DFT results

When HfNiRh₅V (P4/mmm) is calculated with DFT (r2SCAN), the density is 12.07 g/cm³, the cohesive energy is 5.95 eV/atom and the states at Fermi level is 0.628 per eV per atom.
We ran DFT (r2SCAN) on BNNiYb (P4/nmm) and found that its density is 9.58 g/cm³, its energy above competing phases is -56 meV/atom, its cohesive energy is 5.55 eV/atom and its states at Fermi level is 0.98 per eV per atom.
We ran DFT (r2SCAN) on Li₄N₄WZn (Pmmn) and found that its density is 5.11 g/cm³, its energy above competing phases is 11 meV/atom and its cohesive energy is 4.26 eV/atom.
We ran DFT (r2SCAN) on AuC₅₈K₇ (P2/m) and found that its density is 2.24 g/cm³, its energy above competing phases is 31 meV/atom, its cohesive energy is 6.86 eV/atom and its states at Fermi level is 0.22 per eV per atom.
We ran r2SCAN+rVV10 on CNScTa (P4/nmm) and found that its density is 9.41 g/cm³, its energy above competing phases is -6 meV/atom, its cohesive energy is 7.76 eV/atom and its states at Fermi level is 0.15 per eV per atom.
We ran r2SCAN+rVV10 on PbSb₂Te₄ (R3̄m) and found that its density is 6.92 g/cm³, its energy above competing phases is -4 meV/atom and its cohesive energy is 2.88 eV/atom.
When Cs₂CuRbS₂ (P4₂/mnm) is calculated with r2SCAN+rVV10, the density is 3.46 g/cm³, the energy above competing phases is 89 meV/atom and the cohesive energy is 3.11 eV/atom.
When B₃NbSc (Cmcm) is calculated with DFT (r2SCAN), the density is 5.38 g/cm³, the energy above competing phases is 26 meV/atom, the cohesive energy is 6.67 eV/atom and the states at Fermi level is 0.29 per eV per atom.
When CNNb₂ (P6₃/mmc) is calculated with DFT (r2SCAN), the density is 7.85 g/cm³, the cohesive energy is 7.24 eV/atom and the states at Fermi level is 0.297 per eV per atom.
When LiSc2RuC4 (Immm) is calculated with DFT (r2SCAN), the density is 4.57 g/cm³, the cohesive energy is 6.08 eV/atom and the states at Fermi level is 0.46 per eV per atom.
When BaHfN₂ (P4/nmm) is calculated with r2SCAN+rVV10, the density is 8.05 g/cm³, the energy above competing phases is -111 meV/atom and the cohesive energy is 6.27 eV/atom.
We ran DFT (r2SCAN) on BaGeSiZn₂ (I4mm) and found that its density is 5.84 g/cm³, its energy above competing phases is 2 meV/atom, its cohesive energy is 3.10 eV/atom and its states at Fermi level is 0.16 per eV per atom.
We ran DFT (r2SCAN) on CaYbF4 (P4/nmm) and found that its density is 5.79 g/cm³, its energy above competing phases is 2 meV/atom and its cohesive energy is 5.40 eV/atom.
We ran DFT (r2SCAN) on hafnium oxysulfide (P2₁3) and found that its density is 8.21 g/cm³, its energy above competing phases is -4 meV/atom and its cohesive energy is 6.86 eV/atom.
When Ag2Se (P21/c) is calculated with r2SCAN+rVV10, the density is 8.22 g/cm³, the cohesive energy is 3.12 eV/atom and the states at Fermi level is 0.009 per eV per atom. Experimentally, Ag2Se (P212121) has a density of 8.187 g/cm³ and a cohesive energy of 2.91 eV per atom (heats of formation).
When Na2SnBi (P4/mmm) is calculated with r2SCAN+rVV10, the density is 5.82 g/cm³, the energy above competing phases is 57 meV/atom, the cohesive energy is 2.36 eV/atom and the states at Fermi level is 0.40 per eV per atom.